## CdZn3S2Se2 (Cm), (010) surface, 7.9 Å film
SOGGA results
ionization energy: 5.8 eV